Task: estimate the r²SCAN result for Pd8GaAl2 in Immm.
Answer: minimum palladium–aluminum bond distance d_min 2.57 Å and minimum palladium–gallium bond distance d_min 2.61 Å